- Si–Si hydrolysis of Si(SiH3)F2-SiH3 (silicon cluster model, aqueous, HF-assisted), 1 M etchant, 3 more waters treated explicitly, associative channel: DLPNO-CCSD(T)/CBS//B3LYP-D4 plus ωB97M-V/SMD solvation (remark: this method missed its lab check) relative Gibbs energy of the post-reaction complex (25 °C, separated reactants as zero) -88.3 kJ/mol
- an isolated pair of neutral H and Mn atoms, lowest electronic state found, relative to the separate atoms: scalar-relativistic CCSD(T) (remark: not checked against measurements) pair potential V(r) at r = 0.25 Å 393.0 eV, pair potential V(r) at r = 0.3 Å 261.7 eV, pair potential V(r) at r = 0.35 Å 178.5 eV, pair potential V(r) at r = 0.4 Å 124.5 eV, pair potential V(r) at r = 0.45 Å 88.70 eV, pair potential V(r) at r = 0.5 Å 64.48 eV
- amorphous indium gallium zinc oxide with an atomic ratio of In:Ga:Zn = 2:3:1, O atom (bonded to 2 In, 1 Ga and 1 Zn; 3.61 Å from the defect) at an O vacancy holding two H (charge +2; as one H on metal and a hydroxyl; the missing O was bonded to 1 In and 2 Ga; nearest metals Ga at 2.0 Å, In at 2.0 Å, Ga at 2.5 Å, Zn at 3.5 Å and Ga at 3.5 Å): r²SCAN (remark: such values missed their lab check; a learned potential made the glass) ¹⁷O NMR quadrupolar coupling parameter C_Q 3.66 MHz, EFG tensor asymmetry 0.41
- one H substituting for O in amorphous In-Ga-Zn oxide (In:Ga:Zn = 1:2:1), q = +1, d(H–Zn) = 1.74 Å, d(H–In) = 1.94 Å, d_min(H···O) = 2.57 Å: r²SCAN (remark: a learned potential made the glass; this method's wavenumbers just missed their lab check) highest harmonic wavenumber of H 1369 1/cm, Bader charge of H -0.47 e
- acetic acid adsorbed on bare C54-TiSi2(001), coverage 0.64 × 10¹⁴ cm⁻², molecular state: rev-vdW-DF2 (remark: not checked against measurements; the thin slab distorts; the surface is metastable, as it has a lower form) adsorption energy (negative if bound) -2.07 eV
- single oxygen atom substituted into the ruthenium lattice 3.0 Å beneath the (10-10) face, O moves off-site on relaxation: rev-vdW-DF2 O height above the topmost atoms of the clean surface -3.03 angstrom, off-centre displacement of the oxygen atom 1.00 angstrom, d_min(O–Ru) 1.97 angstrom, Bader charge on O -0.82 e, greatest distance moved by a host atom 0.07 angstrom
- dangling bond on a silicon atom with two Si and one O nearest neighbors, in the vicinity of the interface of the Si(001)/SiO2/HfO2 stack, 0.5 Å into the Si from interface 4, the lower (001) face of Si against SiO2, total charge 0, reaction: Si• + H2O → Si-OH + H: LC-ωPBE (remark: one path at one site in one model; the molecule starts bonded to another atom; the released atom ends up bonded, not free; not checked against measurements) activation energy of the forward reaction 1.63 eV, reaction energy ΔE_r (E_FS − E_IS) -0.22 eV
- silicon (Si), Ru at an interstitial site, charge -1, spin 1/2, about D2d symmetry, nucleus: Si with 4 Si at 2.36 Å, 6.09 Å from the atom with the most spin, mean of 8 alike: PBEsol on HSE06 geometries atomic spin population (Voronoi partitioning) 0.002 electrons
- gallium arsenide (GaAs), Se substituting for As, net charge +1 per defect, number density 1 x 10^20/cm^3, scattering by free charge carriers excluded: HSE06 (partly with r2SCAN force constants) + T-matrix and Boltzmann transport (remark: the same calculation in r2SCAN missed its lab check on dopants that give free carriers; the defect's scattering is probably a little low) ⟨τ_ph-def⁻¹⟩ at 0.5 THz 0.0023 ns⁻¹, ⟨τ_ph-def⁻¹⟩ at 1 THz 0.051 ns⁻¹, ⟨τ_ph-def⁻¹⟩ at 1.5 THz 0.57 ns⁻¹, ⟨τ_ph-def⁻¹⟩ at 2 THz 4.5 ns⁻¹, ⟨τ_ph-def⁻¹⟩ at 3 THz 6.5 ns⁻¹, ⟨τ_ph-def⁻¹⟩ at 4 THz 4.8 ns⁻¹
- amorphous In-Zn oxide (In:Zn = 1:2), In atom (with a share of the trapped electrons; neighbours O at 2.14, 2.19, 2.31 and 2.33 Å; nearest metal Zn at 2.87 Å; 5.55 Å from the defect) at interstitial H (charge -1; as a hydroxyl; nearest metals Zn at 2.4 Å, Zn at 2.5 Å, In at 2.6 Å, In at 2.6 Å and In at 2.8 Å): HSE06 on r2SCAN geometries (remark: such values missed their lab check, which had only other elements; a learned potential made the glass; it may ionize in a larger cell; metals trap two of the electrons, and in HSE06 such forms are almost never as stable as charge +1; includes a lasting rearrangement of the glass) ¹¹⁵In C_Q 223 MHz, EFG tensor asymmetry 0.32
- rutile TiO2 with 1 Al for Ti and 1 F for O in 8 formula units, lowest arrangement found, (101) film clamped to the lattice of MoO2, space group P1, the ideal rutile cell's axes: PBEsol on r2SCAN+rVV10 geometries (remark: this method missed its lab check; for one orientation of the dopants) clamped-ion permittivity ε_∞,a 5.59, relative permittivity at optical frequencies for E ∥ b 5.86, optical permittivity ε_∞ along c 7.14
- AlHCl2 on Al/Co-terminated CoAl(110): RPBE//rev-vdW-DF2 (remark: the same calculation in rev-vdW-DF2 missed its lab check on binding energies) adsorption Gibbs free energy ΔG_ads(T, p) at T = 200 °C and p = 10 Pa, harmonic approximation -0.74 eV, adsorption Gibbs free energy ΔG_ads(T, p) at T = 300 °C and p = 10 Pa, harmonic approximation -0.50 eV, adsorption Gibbs free energy ΔG_ads(T, p) at T = 400 °C and p = 10 Pa, harmonic approximation -0.25 eV
- a-SiO2 functionalized with OH at 4.1 groups/nm², N atom (in C4H12NSi; bonded to 2 C and Si; accepting an H bond from O) of the adsorbed product of the step O-H* + SiMe2(NMe2)2 → O-SiMe2(NMe2)* + HNMe2, coverage 0.69 × 10¹⁴ cm⁻²: HSE06 ΔSCF on r2SCAN+rVV10 geometries (remark: not checked against measurements; one small patch, and a learned potential made the glass; the surface is metastable, as it has a lower form; the product may have lower forms) N 1s CLS (ref.: N bonded to 2 C and 1 Si in BDMADMS gas) 0.98 eV
- beta-Si3N4 [P63/m], Si on N's site, charge -1, C1 but nearly Cs symmetry: RPBE at r2SCAN's lattice mean Si–Si distance (defect Si to 3 neighbours) 2.172 angstrom
- the reaction Co(iPr-dad)2* → Co(iPr-dad)* + iPr-dad* on Si-terminated CoSi2(111), iPr-dad: 1,4-diisopropyl-1,4-diazabutadiene: RPBE//rev-vdW-DF2 (remark: DFT didn't follow the whole path; the reactant is unbound in this method, so this means little) activation energy from the adsorbed reactant 0.52 eV
- 2H-tungsten diselenide [P63/mmc], La substituting for W: r2SCAN+rVV10 with HSE06 band edges (remark: a charge may not be stable; this method missed its lab check) q_min (lowest stable charge state) -3 e
- TiI4 adsorbed on the clean anatase TiO2(101) surface, coverage 0.86 × 10¹⁴ cm⁻², molecular state: r2SCAN+rVV10 shortest I_ads–Ti_surf bond distance 2.87 angstrom, shortest Ti_ads–O_surf bond distance 1.89 angstrom, largest Δd(I-Ti) on adsorption 0.247 angstrom
- amorphous indium gallium zinc oxide with an atomic ratio of In:Ga:Zn = 1:3:6, O atom (bonded to 1 In, 1 Ga and 2 Zn; 3.56 Å from the defect) at an O vacancy (charge +2; the missing O was bonded to 2 Ga and 1 Zn; nearest metals Ga at 1.8 Å, Zn at 2.0 Å, Ga at 2.7 Å, Zn at 3.0 Å and Zn at 3.5 Å): r²SCAN (remark: not checked against measurements; a learned potential made the glass; includes a lasting rearrangement of the glass; without the cell's charged background, about 0.2 eV higher per unit of positive charge; with the core hole its sign may differ) O 1s binding energy shift in the initial-state approximation, relative to the O mean in the pristine film 0.08 eV, defect-induced initial-state shift in the O 1s binding energy of the same atom -0.21 eV
- Ta4N5 [I4/m], Si substituting for Ta: r²SCAN Bader charge on Si 3.07 e, Si magnetic moment 0.0 Bohr magnetons, defect relaxation volume -4.3 Å³, nearest Si–N separation 1.91 angstrom
- InGaZnO4 [P2/m], Fe on Ga's site, with its cations ordered, in its lowest form at each charge: HSE (remark: not checked against measurements) V_rel (q = +1, E_F = VBM) 0.6 Å³, defect relaxation volume in charge state +1 at E_F = E_CBM 4.3 Å³
- fluorinated (111)-oriented slab of bixbyite In2O3 with 3.4 × 10¹⁴ fluorine atoms per cm², reaction In* + 3 F* + 2 C2H6(g) → In vacancy + InF(C2H5)2(g) + 2 HF(g) at a top In atom (originally bonded to 3 O and 3 F), surface unit cell of 1.78 nm²: HSE06-D3(BJ)//r2SCAN+rVV10 (remark: r2SCAN+rVV10 missed its lab check on which materials etch) ΔE_rxn per atom removed (overall reaction) 7.39 eV
- gaseous VBr4, name: vanadium tetrabromide: ωB97X-D3(BJ) distance from central V to ligand Br 2.260 angstrom, minimum Br-V-Br angle 108 degrees, largest ∠Br–V–Br 110 degrees
- gas-phase dissociative ionization e⁻ + GaCl(OEt) → GaCl⁺ + OEt + 2 e⁻: B2GP-PLYP-D3(BJ)//ωB97X-D3(BJ) (remark: not checked against measurements; a structure keeps a stray imaginary mode) thermochemical threshold E_th(0 K) 11.38 eV
- native oxide of molybdenum, modeled as amorphous MoO3 with 4.1 OH per nm², reaction O-[C3H9Si]* + Hf(NMe2)4 → O-Hf(NMe2)3* + [C3H9Si]NMe2 (Hf(NMe2)4 = tetrakis(dimethylamido)hafnium) at a full inhibitor layer of (dimethylamino)trimethylsilane (bound by SiMe3(NMe2) + H* → SiC3H9* + C2H7N; 2.7 per nm²), less one molecule per cell,, 1.46 nm² surface unit cell: rev-vdW-DF2//r2SCAN+rVV10 (remark: not checked against measurements; may be too low, as electrons probably enter the slab's coarsely sampled conduction band; one patch of a glass that a learned potential made) adsorbed-product state energy with respect to the isolated reactants -0.20 eV